Computed values

We ran optB88-vdW on LaIrCoO6 [P312] and found that its D(E) averaged from about 0.4 eV below to about 0.4 eV above EF is 0.645 states/eV per atom, its spin polarization near the Fermi level is -7.85 % and its largest on-site spin moment is 0.901 Bohr magnetons.

When Ge5Si2C9 [Pm] is calculated with HSE06 hybrid DFT, the D(E) averaged from about 0.4 eV below to about 0.4 eV above EF is 0.116 states/eV per atom.

We ran HSE12s on an aluminum substitutional on tin (Al_Sn) in Y6CoSn2 [P31m] (1-in-6 replacement) and found that its D(E) averaged from about 0.4 eV below to about 0.4 eV above EF is 0.885 states/eV per atom.

We ran r2SCAN+rVV10 on a nickel substitutional on iridium (Ni_Ir) (next to 10 Ir and 2 Mo) in MoIr7 [Fm-3m] (1-in-28 replacement) and found that its D(E) averaged from about 0.4 eV below to about 0.4 eV above EF is 0.777 states/eV per atom.

We ran mBEEF on a neutral silver-on-aluminum antisite (Ag_Al) (site 3 of 3) in Y2AgAl8 [P4/mmm] (33 atoms/cell) and found that its D(E) averaged from about 0.4 eV below to about 0.4 eV above EF is 0.288 states/eV per atom.

We ran MVS on neptunium diarsenide [P4/nmm] and found that its D(E) averaged from about 0.4 eV below to about 0.4 eV above EF is 0.364 states/eV per atom, its spin polarization near the Fermi level is 11.42 % and its largest on-site spin moment is 3.101 Bohr magnetons. When it is measured, the ordered moment is 1.45 μB (single crystal, for Np, ferromagnetic phase below 18 K, moments along c, neutron diffraction).

When a neutral F interstitial in SrRhF6 [R-3m] (24-atom cell) is calculated with HSE06 hybrid DFT, the D(E) averaged from about 0.4 eV below to about 0.4 eV above EF is 0.000 states/eV per atom, the total magnetic moment per cell is 2 Bohr magnetons and the largest on-site spin moment is 0.669 Bohr magnetons.

When a neutral Ti vacancy in TiAl2 [Pmmn] (24-atom cell) is calculated with TPSS, the D(E) averaged from about 0.4 eV below to about 0.4 eV above EF is 0.720 states/eV per atom.

When a neutral palladium-on-tellurium antisite (Pd_Te) in PdCr2Te4 [I41/amd] (28 atoms/cell) is calculated with DFT (PBEsol), the D(E) averaged from about 0.4 eV below to about 0.4 eV above EF is 0.621 states/eV per atom, the spin polarization near the Fermi level is 21.62 %, the total magnetic moment per cell is 21.62 Bohr magnetons and the largest on-site spin moment is 2.918 Bohr magnetons.

We ran HSE06 hybrid DFT on a silicon substitutional on aluminum (Si_Al) (next to 1 Ir, 1 Ni and 6 Rh) in IrRh2Ni2Al5 [R3m] (with 20% silicon) and found that its D(E) averaged from about 0.4 eV below to about 0.4 eV above EF is 0.201 states/eV per atom.

We ran HSE06 hybrid DFT on a neutral Fe-on-Pd antisite (site 4 of 5) in NbFePd14 [P4/mmm] (32-atom cell) and found that its D(E) averaged from about 0.4 eV below to about 0.4 eV above EF is 0.491 states/eV per atom, its spin polarization near the Fermi level is -15.33 %, its total magnetic moment per cell is 12.54 Bohr magnetons and its largest on-site spin moment is 3.844 Bohr magnetons.

We ran r2SCAN+SOC on PtAu [P63/mmc] and found that its D(E) averaged from about 0.4 eV below to about 0.4 eV above EF is 0.598 states/eV per atom.

When a selenium substitutional on tellurium (Se_Te) in Sc4CuTe [P21/m] (1-in-4 replacement) is calculated with HSE12s, the D(E) averaged from about 0.4 eV below to about 0.4 eV above EF is 0.704 states/eV per atom.

We ran mBEEF on InAl2NAs2 [P1] and found that its D(E) averaged from about 0.4 eV below to about 0.4 eV above EF is 0.057 states/eV per atom.

When neutral hydrogen at an interstitial site (H_i) in WCr7 [R-3m] (32 atoms/cell) is calculated with DFT (PBEsol), the D(E) averaged from about 0.4 eV below to about 0.4 eV above EF is 0.811 states/eV per atom, the total magnetic moment per cell is 0.011 Bohr magnetons and the largest on-site spin moment is 0.176 Bohr magnetons.

We ran WC on PtAg2 [P2/m] and found that its D(E) averaged from about 0.4 eV below to about 0.4 eV above EF is 0.421 states/eV per atom.